1. Hf4Zr2Ni3 (space group No. 140): PBE net moment 0.00 μB per atom
2. Y2CdTe4 (space group No. 74): r2SCAN+rVV10 net moment 0.00 μB per atom